Relaxed structures from a DFT study of the reaction H2O* → OH* + H* on Ir(111) precovered with 2.9 PF3 per nm²

They can include metastable forms and reference structures, such as a clean host or a free molecule. Learned potentials proposed many of the starting structures, and made any amorphous part.

A slab (F9Ir96P3), relaxed in rev-vdW-DF2 with the first 64 atoms held:
108
Lattice="10.9144 0 0 -5.4572 9.4522 0 0 0 27.5" pbc="T T F"
Ir 1.364 0.788 6
Ir 4.093 0.788 6
Ir 6.822 0.788 6
Ir 9.55 0.788 6
Ir 0 3.151 6
Ir 2.729 3.151 6
Ir 5.457 3.151 6
Ir 8.186 3.151 6
Ir -1.364 5.514 6
Ir 1.364 5.514 6
Ir 4.093 5.514 6
Ir 6.822 5.514 6
Ir -2.729 7.877 6
Ir 0 7.877 6
Ir 2.729 7.877 6
Ir 5.457 7.877 6
Ir 0 0 8.228
Ir 2.729 0 8.228
Ir 5.457 0 8.228
Ir 8.186 0 8.228
Ir -1.364 2.363 8.228
Ir 1.364 2.363 8.228
Ir 4.093 2.363 8.228
Ir 6.822 2.363 8.228
Ir -2.729 4.726 8.228
Ir 0 4.726 8.228
Ir 2.729 4.726 8.228
Ir 5.457 4.726 8.228
Ir -4.093 7.089 8.228
Ir -1.364 7.089 8.228
Ir 1.364 7.089 8.228
Ir 4.093 7.089 8.228
Ir 0 1.575 10.456
Ir 2.729 1.575 10.456
Ir 5.457 1.575 10.456
Ir 8.186 1.575 10.456
Ir -1.364 3.938 10.456
Ir 1.364 3.938 10.456
Ir 4.093 3.938 10.456
Ir 6.822 3.938 10.456
Ir -2.729 6.301 10.456
Ir 0 6.301 10.456
Ir 2.729 6.301 10.456
Ir 5.457 6.301 10.456
Ir -4.093 8.665 10.456
Ir -1.364 8.665 10.456
Ir 1.364 8.665 10.456
Ir 4.093 8.665 10.456
Ir 1.364 0.788 12.684
Ir 4.093 0.788 12.684
Ir 6.822 0.788 12.684
Ir 9.55 0.788 12.684
Ir 0 3.151 12.684
Ir 2.729 3.151 12.684
Ir 5.457 3.151 12.684
Ir 8.186 3.151 12.684
Ir -1.364 5.514 12.684
Ir 1.364 5.514 12.684
Ir 4.093 5.514 12.684
Ir 6.822 5.514 12.684
Ir -2.729 7.877 12.684
Ir 0 7.877 12.684
Ir 2.729 7.877 12.684
Ir 5.457 7.877 12.684
Ir 2.729 0.009 14.91
Ir 5.454 0.002 14.887
Ir 8.196 -0.001 14.896
Ir -1.355 2.376 14.912
Ir 1.373 2.358 14.908
Ir 4.086 2.357 14.911
Ir 6.824 2.37 14.898
Ir -2.718 4.72 14.909
Ir -0.006 4.712 14.911
Ir 2.736 4.717 14.893
Ir 5.464 4.735 14.915
Ir -1.369 7.084 14.898
Ir 1.369 7.08 14.895
Ir 4.11 7.08 14.908
Ir 6.818 7.08 14.915
Ir -5.447 9.451 14.893
Ir 0.001 1.548 17.07
Ir 8.185 1.55 17.065
Ir 5.49 1.561 17.072
Ir 1.393 3.95 17.068
Ir 4.099 3.937 17.066
Ir 6.825 3.907 17.07
Ir -2.703 6.317 17.069
Ir 0.02 6.313 17.069
Ir 2.716 6.297 17.067
Ir -1.335 8.643 17.068
Ir -4.088 8.666 17.066
Ir 1.371 8.659 17.078
Ir 4.091 8.677 17.071
Ir 2.743 1.568 17.308
Ir -1.355 3.934 17.298
Ir 5.464 6.299 17.296
P 2.756 1.553 19.463
P -1.336 3.944 19.454
P 5.449 6.298 19.453
F 3.692 0.545 20.219
F 1.424 1.24 20.236
F 8.936 2.744 20.236
F 3.163 2.859 20.236
F 0.042 3.99 20.21
F 5.801 4.973 20.222
F -2.044 5.118 20.226
F 4.12 6.647 20.213
F 6.41 7.27 20.227
